First-principles data

S phase (MgCuAl₂), (001) slab, 10.7-Å-thick slab
functional: r2SCAN meta-GGA
remark: doubtful: it includes the strain energy of another functional's geometry
surface energy per unit area: 1.55 J/m^2

CsCl, thin (110)-oriented layer, t ≈ 14 Å, outermost Cl atoms replaced with F
functional: PBE0+D3(BJ)-ATM
calculated band gap: 5.24 eV

Rb₂BrI (space group P4/mmm), neutral bromine antisite on the iodine site, 32-atom supercell, referenced to the pure elements
functional: DFT-LDA
remark: doubtful: it includes the strain energy of another functional's geometry
E_form: -0.44 eV

HfTiSi₂(010) (space group Pmc2₁), 15.4-Å-thick slab
functional: PET-OMAD-S (machine-learned potential)
surface energy per unit area: 2.41 J/m^2